Simulation summary

the aqueous cleavage of the Si-Si bond of SiH3-SiH3 (a cluster model of silicon) by water (6 further explicit waters, in pure water, associative path) was studied in B3LYP-D4/C-PCM (remark: this method missed its lab check), where its free energy difference at 25 °C between the two points that fix the ωB97M-V barrier (upper minus lower) equals 131.8 kJ mol⁻¹.
phosphorus-doped CdTe (F-43m) with a dopant concentration of 9.0×10²⁰ atoms/cm³ (6.25% of the tellurium replaced) (periodic array of neutral dopants, at the undoped r2SCAN+rVV10 lattice, no spin-orbit coupling) was studied in LAK on r2SCAN geometries (remark: the same calculation in HSE06 missed its lab check), where its computed change in E_g with doping (host-like valence edge to host-like conduction edge) equals -0.048 eV.
Within PBE0-D3(BJ) on r2SCAN+rVV10 geometries, the reaction Y-O + NH3 → Y-NH2 + H-O of one molecule with one Y-O bond in amorphous Y2O3 network (at the bond with the lowest transition state found) (remark: barely checked against measurements; a learned potential made the glass; probably about 0.2 eV too low, to judge by coupled cluster on molecules; the search is unsure in glasses with a metal; the attacked bond doesn't fully break) is found to have a reaction barrier measured from the molecule's most stable state beside the bond of 0.06 eV.
An In atom (with a share of the trapped electrons; neighbours O at 2.13, 2.16, 2.20 and 2.43 Å; nearest metal Zn at 2.80 Å; 2.62 Å from the defect) at interstitial H (charge -1; as a hydroxyl; nearest metals Zn at 2.3 Å, Zn at 2.4 Å, Ga at 2.6 Å, In at 2.6 Å and In at 3.0 Å) in non-crystalline In–Ga–Zn oxide with [In]:[Ga]:[Zn] = 1:3:2 was studied in LAK on r2SCAN geometries (remark: such values missed their lab check, which had only other elements; a learned potential made the glass; metals trap two of the electrons, and in HSE06 such forms are almost never as stable as charge +1), where its ¹¹⁵In C_Q equals -205 MHz and its EFG tensor asymmetry equals 0.78.
The etch step (*N)2(*NH)SiF + HF(g) → (*N)2SiF2···*NH2 (HF adding across the Si-N back bond (to *NH); biaxially strained by +4%) on β-Si3N4(0001) with 6.0 NH2 and 6.0 NH per nm² (1.62 nm² cell) was studied in HSE06-D3(BJ)//r2SCAN+rVV10 (remark: not checked against measurements), where its energy of adsorption before reaction (negative = favourable) equals -0.76 eV.
A surface O atom (bonded to 2 Si, and to Hf of the adsorbate; 0.5 Å below the adsorbate-free surface's top heavy atom) beside intact adsorbed Hf(NEt2)4 on a-SiO2 with F coverage of 4.1 nm⁻² (coverage 0.69 per nm²) was studied in r2SCAN+rVV10 (remark: one small patch, and a learned potential made the glass; the surface is metastable, as it has a lower form), where its smallest bond length d(O–Si) equals 1.61 Å, its longest O-Si bond distance equals 1.81 Å and its r(O_surf–Hf_ads) equals 2.31 Å.
Within ωB97X-D3(BJ), the transition state of the gas-phase protolysis BCl3 + CH3C(O)OH → BCl2OC(CH3)(O) + HCl (singlet path) is found to have a length of the developing hydrogen–chlorine bond of 1.40 Å and a Mayer bond order (MBO) of the H–Cl bond being formed of 0.72.
Within PBE0-D3(BJ)//ωB97X-D3(BJ), the gas-phase protolysis Pt(MeCp)(CH3)3 + HBr → Pt(MeCp)(CH3)2Br + CH4 (remark: the same calculation in ωB97M-V missed its lab check on activation energies) is found to have an enthalpy of the singlet transition state for step 1 of 2 relative to the separated reactants at 298 K of 73.4 kJ mol⁻¹.
Within LDA, beryllium-doped wurtzite ZnO (8.33% of cation sites) ((0001) film at -2% biaxial strain, one quasi-random Zn44Be4O48 cell, uniform polarization reversal through the layered hexagonal structure) (remark: the same calculation in r2SCAN+rVV10 missed its lab check; real films switch at far lower fields) is found to have a forward intrinsic coercive field (maximum-slope estimate from the switching path) of 43.9 MV/cm and an intrinsic switching field from the maximum slope of the energy path, backward of 44.1 MV/cm.
atomic F overlayer on θ-CuAl2(101), Al/Cu-terminated (1.41 nm² cell) was studied in optB88-vdW//rev-vdW-DF2 (remark: not checked against measurements; the surface itself rearranges), where its adlayer formation energy per adsorbate at 6.4/nm², with gas-phase F2 as the reference state equals -4.35 eV.
Within r2SCAN-D4//ωB97X-D3(BJ), the gas-phase conversion of SiCl4 to PH2SiCl3 via protonolysis by PH3 with release of HCl (remark: the same calculation in ωB97M-V missed its lab check on activation energies) is found to have an enthalpy of the singlet transition state relative to the separated reactants at 298 K of 155.1 kJ mol⁻¹.
Within HSE06, cation–anion codoped Pca2₁ Hf0.5Zr0.5O2 (Ga on 3.12% of cation sites, F on 1.56% of anion sites) (stress-free, one quasi-random Zr16Hf15GaO63F cell, single domain, axis 1 the long one and 3 along the polarization as counted from fluorite) (remark: not checked against measurements) is found to have a piezoelectric charge constant d33 of -1.7 pm/V, a piezoelectric charge constant d31 of -5.1 pm/V, a piezoelectric charge constant d32 of -1.8 pm/V, a piezoelectric charge constant d15 of -5.0 pm/V, a piezoelectric charge constant d24 of 7.0 pm/V and a d33,f with in-plane substrate clamping, along c of -3.46 pm/V.
A Ga atom (neighbours O at 1.90, 1.95, 1.95 and 2.04 Å; H at 1.70 Å; nearest metal Zn at 2.84 Å; 1.7 Å from the defect) at an O vacancy holding one H (charge +1; as H on metal; the missing O was bonded to 1 In, 1 Ga and 1 Zn; nearest metals Ga at 2.1 Å, Zn at 2.1 Å, In at 2.7 Å, Ga at 2.7 Å and Zn at 3.1 Å) in non-crystalline In–Ga–Zn oxide with [In]:[Ga]:[Zn] = 1:4:1 was studied in LAK on r2SCAN geometries (remark: such values missed their lab check; a learned potential made the glass), where its ⁷¹Ga C_Q equals 12.9 MHz and its EFG tensor asymmetry equals 0.87.
Within ωB97M-V//ωB97X-D3(BJ), the gas-phase dissociative ionization e⁻ + LaCl3(PMe3) → LaCl3⁺ + PMe3 + 2 e⁻ (remark: not checked against measurements) is found to have a 0 K thermochemical threshold energy of 11.35 eV.
The ligand transfer F* + AlCl2(CH3) → Cl* + AlFCl(CH3), which hands Cl to a top Al atom (originally bonded to 3 O and 3 F) on fluorine-passivated α-Al2O3(0001) with 15.3 fluorine atoms per nm² (1.37 nm² cell) was studied in RPBE//r2SCAN+rVV10 (remark: r2SCAN+rVV10 missed its lab check on barriers; a surface atom is also pulled from its site), where its barrier height measured from the adsorbed state equals 1.71 eV, its energy of the transition state relative to the isolated reactants equals 1.95 eV and its reverse reaction barrier with the products still adsorbed equals 0.93 eV.
the O-site F dopant in amorphous InGaZnO (In/Ga/Zn = 1/1/4) (at an O site originally bonded to Zn at 1.99 Å, Zn at 2.03 Å, Zn at 2.04 Å, Zn at 2.09 Å) was studied in HISS (remark: a learned potential made the glass; not checked against measurements; one site in one model), where its Fermi level, counted upwards from the conduction band minimum, at which the ion takes two electrons and parts into a neutral O vacancy and a distant ion (charge +1) equals 0.59 eV.
Within r2SCAN+rVV10//rev-vdW-DF2, the splitting of surface-bound SiH3Br into surface-bound SiH2Br and one hydrogen adatom on the silicon/titanium-terminated (131) face of C54 TiSi2 (a-axis shortest, c-axis longest) (remark: not checked against measurements) is found to have a ΔE of reaction with adsorbates at infinite separation of -0.28 eV.
Within r²SCAN, a substitutional B impurity at the Ga site adjacent to a substitutional O impurity at the As site (BGa–OAs) in zinc-blende gallium(III) arsenide (charge -1, Cs symmetry, local vibrational mode: the 4th highest of 4) is found to have a harmonic vibrational frequency of 377 cm⁻¹, a mode wavenumber in the harmonic approximation (defect B as B-10 rather than B-11) of 387 cm⁻¹ and an ω_harm (¹⁶O→¹⁸O at defect O) of 371 cm⁻¹.
Within r²SCAN, β-Ga2O3 (C2/m) with B on 1.67% of the Ga sites (6.3×10²⁰ cm⁻³) (periodic array of neutral dopants, site beside 4 O, at the undoped r2SCAN lattice, site symmetry m) (remark: not checked against measurements; another form is close in energy, and other methods may prefer it) is found to have a strain along the a axis on full cell relaxation of 0.184 %, a strain along the b axis on full cell relaxation of -0.451 %, a strain perpendicular to the a–b plane if the cell were allowed to relax of -0.116 %, a fractional lattice constant change divided by dopant number density of -2.01 Å^3 and a computed ΔE_g from dopant-induced strain only of 0.027 eV.
Within PBEsol ΔSCF on HSE06 geometries, an Al atom (bonded to 4 O at 1.74 to 1.81 Å; 2.8 Å from the defect's centre; 1.7 Å into the amorphous Al2O3 from the interface) at an O vacancy (charge 0; 0.9 Å into the amorphous Al2O3 from the interface) in a stack of non-crystalline ZrO2 layer over a non-crystalline Al2O3 underlayer (remark: atoms' shifts narrowly missed their lab check; one small model of the interface; includes a wider rearrangement of the stack; the frozen core made Al's shifts 12% off in test molecules) is found to have an Al 2p core-level shift with respect to the mean binding energy in the interior of a-Al2O3 without the defect of 0.11 eV, an initial-state component of the Al 2p binding-energy shift, referenced to the average peak position inside the pristine a-Al2O3 of 0.34 eV and a final-state relaxation component of the aluminum 2p photoemission shift from the average line inside the amorphous Al2O3 before the defect is introduced of -0.23 eV.
gaseous Mo(CO)3(PH3) (name: tricarbonyl(phosphine)molybdenum) was studied in binary-encounter-Bethe (BEB) theory on G0W0 levels//ωB97X-D3(BJ) (remark: not checked against measurements), where its maximum of the total ionization cross section σ_ion(E) for electron collisions equals 21.2 Å² and its electron energy at the ionization cross section maximum equals 76 eV.
Within RPBE//r2SCAN+rVV10, the reaction O-H* + TiCl4 → O-TiCl3* + HCl (first ligand exchange) on hydroxylated rutile SnO2(110) with terminal OH at 4.7 nm⁻² and bridging OH at 4.7 nm⁻² (1.29 nm² cell) (remark: not checked against measurements; sensitive to the slab's thickness) is found to have a ΔE_ads before reaction (negative if bound) of 0.53 eV, a reaction energy with both reactants and products at infinite separation of 0.38 eV and a reaction energy from separated reactants to adsorbed products, before desorption of 0.69 eV.
Within HSE06 ΔSCF on r2SCAN+rVV10 geometries, a C atom (in C2H6N; bonded to 3 H and N; C-N 1.42 Å) of reacted HfCp(NMe2)3 (split into C9H17HfN2 (on Al and N) and C2H6N (on Al)) on bare AlN(10-10) surface (coverage 0.59 per nm²) (remark: its lab check passed, but had no case like this; other products may be lower) is found to have a binding energy E_b of the carbon 1s level with respect to the vacuum level of the surface without adsorbates (calibrated to one measured line) of 290.49 eV.
Within r²SCAN, P at the Σ13 (510)[001] symmetric tilt grain boundary in fcc Cu (most stable interstitial site, one solute atom per 0.98 nm²) (remark: this method missed its lab check) is found to have an E_seg vs. substitutional solute in bulk Cu (E_seg < 0: segregation favored) of -0.55 eV.
gaseous GeCl2(OtBu) (name: (tert-butoxo)dichlorogermanium) was studied in binary-encounter-Bethe (BEB) theory on G0W0 levels//ωB97X-D3(BJ) (remark: not checked against measurements), where its total cross section for ionization by electron impact at 10 eV equals 0.0714 Å², its total cross section for ionization by electron impact at 12 eV equals 0.436 Å², its total cross section for ionization by electron impact at 15 eV equals 2.81 Å², its total cross section for ionization by electron impact at 20 eV equals 8.14 Å², its total cross section for ionization by electron impact at 30 eV equals 15.7 Å² and its total cross section for ionization by electron impact at 50 eV equals 21.8 Å².
An O atom (bonded to 2 In and 1 Ga; 2.96 Å from the defect) at interstitial H (charge -1; as H on metal; nearest metals In at 1.7 Å, Ga at 1.8 Å, Ga at 2.5 Å, Zn at 3.1 Å and Ga at 3.4 Å) in amorphous In-Ga-Zn oxide (In:Ga:Zn = 1:2:1) was studied in HSE06 on r2SCAN geometries (remark: such values missed their lab check; a learned potential made the glass; usually not the lowest form at this charge; includes a lasting rearrangement of the glass), where its ¹⁷O C_Q equals 5.06 MHz.
Within r2SCAN+rVV10//rev-vdW-DF2, CO-precovered Ir(111) (5.8 CO per nm²) with adsorbed IrH(CO)4 (1.03 nm² cell) (remark: the same calculation in rev-vdW-DF2 missed its lab check on clean surfaces; the layer rearranges into a higher form than its reference, and a lower one may exist; an adsorbed state may be short-lived; it may split as it lands) is found to have an adsorption energy, with more negative values meaning stronger binding of -3.03 eV.
the second transition state in the aqueous cleavage of the Si-O bond of Si(NH2)2(OH)-OSiH3 (a cluster model of silicon oxynitride) by water (helped by NH3) (3 further explicit waters, etchant at 1 mol/L, associative path; at this point: H transfer) was studied in B3LYP-D4/C-PCM, where its Si–O_LG distance (LG: leaving group) equals 1.739 Å and its magnitude of the unstable-mode frequency equals 1107 cm⁻¹.
He migration by the interstitial mechanism in Ti (P63/mmc) (in the fastest direction, along [001], under 1 bar of He, as if the solution stayed dilute and no compound formed) was studied in r2SCAN+rVV10 + harmonic transition-state theory on rescaled r2SCAN geometries and vibrations (remark: not checked against measurements), where its log10 permeability in atoms/(m·s) at 100 °C equals -26.5, its log10 permeability in atoms/(m·s) at 400 °C equals -7.0 and its log10 permeability in atoms/(m·s) at 800 °C equals 2.1.
A substitutional Zr impurity at the Ga site (ZrGa) in tetragonal GaAlSb2 (P-4m2, tetragonal) (an ordered alloy) was studied in DD-RSH-CAM, where its shortest Zr–Sb bond length, q = +1 equals 2.79 Å, its off-center displacement of Zr (charge state +1) equals 0.07 Å, its shortest Zr–Sb bond length, q = 0 equals 2.78 Å and its off-center displacement of Zr (charge state 0) equals 0.02 Å.
Within PBEsol on r2SCAN geometries, Ag_Zr substitutional defect in amorphous ZrB2 (mean over sites) (remark: not checked against measurements; a learned potential made the glass; some hops differ from the host atom's; sites were chosen for an easy hop of the host's atom) is found to have an E_b(solute–V_Zr), neighbouring pair, positive for attraction of 0.30 eV.
Within TASK, an As vacancy near the interface of pseudomorphic In0.5Al0.5As on In0.5Ga0.5As(001) (6.6 Å into the In0.5Ga0.5As from interface 1, at a site bonded to 2 Ga + 2 In) (remark: one site in one model; a metastable level in HSE06; not converged with the cell's size; the same calculation in HSE06 missed its lab check) is found to have a defect transition level (0/-1) above E_V of In0.5Ga0.5As of 0.69 eV.